First-principles data

Calculations on tetragonal Sn₄AuPd in P4/mmm, tetragonal with SevenNet-l3i5 (machine-learned potential) yield a formation energy of -0.25 eV per atom.
Calculations on monoclinic Nb₅VN₃ in Cm, monoclinic with PBEsol yield a lowest q = 0 optical phonon frequency ν_opt (minus sign if imaginary) of 151.5 cm-1, an e-ph coupling constant of 0.374 and an electronic mean free path ℓ at 300 K of 5.276 nm.
Calculations on LaW2Al4 in I4/mmm with OFR2 yield a formation energy of -0.24 eV per atom.
Calculations on hexagonal Ca₃SeC₃ in P-6m2, hexagonal (-2.25% uniaxial strain parallel to [0001]) with HSE06 yield a volume per atom of 18.7 Å³/atom.
Calculations on Ti2Rh2Co3Ni in Fmmm (+2.4% uniaxial strain along [001]) with mBEEF yield an average DOS within approximately ±0.2 eV of the Fermi level of 0.754 states/eV per atom.
Calculations on zinc blende BeS in F-43m, cubic ((001) biaxial strain, ε = +1.5%) with r2SCAN (remark: without LO-TO splitting) yield a highest phonon wavenumber at q = 0 (without LO–TO splitting) of 544 cm-1.
With r2SCAN, we obtain for trigonal Sc₂O₂S in P-3m1, trigonal ((0001) biaxial strain, ε = +3%) an E_strain of 18.73 meV per atom and a mean biaxial stress (tension positive) of 7.138 GPa.
Calculations on ScZnNiIn in F-43m with TPSS yield a formation energy of -0.36 eV per atom.
Calculations on Ba3SrPb2S8 in C2 with PET-OMat-S (machine-learned potential) yield a volume per atom of 31.1 Å³/atom.
With HSE06, we obtain for tetragonal RhV₈ in I4/mmm, tetragonal a calculated energy gap of 0.00 eV.
Calculations on cubic HgCa₂Si in Fm-3m, cubic with MACE-MPA-0 (machine-learned potential) yield a lowest q = 0 optical phonon frequency ν_opt (minus sign if imaginary) of 90.31 cm-1.
With HSE06, we obtain for tetragonal GaMoSb in I4mm, tetragonal (fixed MoAlSb cell) a calculated energy gap of 0.00 eV.
With Tersoff (force field), we obtain for monoclinic SiGe in P2₁, monoclinic a mixing energy relative to Ge and Si in the P43212 structure of 25.24 meV per atom.
With MACE-MPA-0 (machine-learned potential), we obtain for tetragonal Al₄GaP₅ in I-4m2, tetragonal a B_0 of 93 GPa.
Calculations on orthorhombic Pt₂Rh₃Ca₂B₄ in Fmmm, orthorhombic with SevenNet-0 (machine-learned potential) yield a B_0 of 167 GPa.
Calculations on trigonal Zn₃CdMg₂Te₆ in P3m1, trigonal ((0001) biaxial strain, ε = +0.8%) with PBEsol (remark: doubtful) yield a direction-averaged optical dielectric constant of 7.795 and a static refractive index n(0) averaged over directions of 2.792.
Calculations on tetragonal Al₂ZnNiBa in I4mm, tetragonal with HSE06 yield a volume per atom of 21.6 Å³/atom.
Calculations on ZrTiZnGa in I-4m2 with HSE03+SOC yield a calculated energy gap of 0.00 eV.
Calculations on beta-Mo₂HfO₈ in C2/c, monoclinic with HSE06 (remark: doubtful: the cell may not be fully relaxed; without LO-TO splitting) yield a highest phonon wavenumber at q = 0 (without LO–TO splitting) of 1073 cm-1.
Calculations on CaLaNO in R3m (on the lattice of SrLaNO) with HSE06+BSE (remark: doubtful) yield an E_B of the lowest-lying direct exciton of 0.345 eV, an E_X (lowest bright state) of 2.752 eV and a refractive index at λ = 589 nm from the Bethe–Salpeter equation of 2.537.
Calculations on rhombohedral TaLaBa₂O₆ in R-3, rhombohedral with MACE-MPA-0 (machine-learned potential) yield a formation energy of -3.25 eV per atom.
With r2SCAN, we obtain for Zn3SnSeTe3 in P4/mmm an average DOS within approximately ±0.2 eV of the Fermi level of 0.204 states/eV per atom.
Calculations on hexagonal CuSrP in P6₃/mmc, hexagonal with PBEsol yield a lowest q = 0 optical phonon frequency ν_opt (minus sign if imaginary) of 97.82 cm-1.
With r2SCAN, we obtain for Ba2STe in R3m a calculated energy gap of 2.62 eV.
With r2SCAN, we obtain for hexagonal TiGe₂C₃ in P6₃mc, hexagonal (remark: without LO-TO splitting) a highest phonon wavenumber at q = 0 (without LO–TO splitting) of 771 cm-1.
With PBEsol, we obtain for tetragonal InCu₂Mg₃ in P4/mmm, tetragonal a volume per atom of 17.5 Å³/atom.
Calculations on cubic CuMoHf₂ in Fm-3m, cubic with r2SCAN yield an elastic stiffness coefficient c44 of 72.37 GPa, a Poisson's ratio from the Hill-averaged bulk and shear moduli of 0.321, an aggregate compressional wave velocity V_P of 4.430 km s⁻¹, a speed of sound (shear waves, polycrystal) of 2.275 km s⁻¹ and a Debye characteristic temperature from elastic data of 293.1 K.
With PBEsol, we obtain for 3R-AlAgO₂ ((10-10) biaxial strain, ε = +0.8%) a total (electronic + ionic) dielectric constant of 10.8.
Calculations on AgCdScSe3 in Cm with r2SCAN+D3(BJ)-ATM (remark: doubtful) yield a m_h* (harmonic average over directions) of 0.654 m0.
Calculations on rock salt CaTe ((110) biaxial strain, ε = +3%) with vdW-DF-cx yield an E_strain of 13.07 meV per atom and a mean biaxial stress (tension positive) of 2.177 GPa.
Calculations on hexagonal Ga₂PtRhTi₂ in P-6m2, hexagonal ((0001) biaxial strain, ε = +1.6%) with HSE06 (remark: without LO-TO splitting) yield a highest phonon wavenumber at q = 0 (without LO–TO splitting) of 309 cm-1.
With PBEsol, we obtain for LaY3Te4F4 in P2/m (remark: doubtful: the gap is so narrow that the bands may be inverted) an electron effective mass of 0.34 m0.